Compound; Case; Theory; Remark; Initial-state average ICOHP of the back bonds to Cu left unbroken, for surface Cu that gains 1 added N neighbors [eV]; Bond-averaged ICOHP for intact back bonds from surface Cu with 1 added N to neighboring Cu, after modification [eV]
Cu(110) slab, initially bare, with N surface coverage of 1.4 atoms per square nanometre; surface unit cell of 0.72 nm²; r2SCAN+rVV10; from a provisional projection; -0.90; -0.77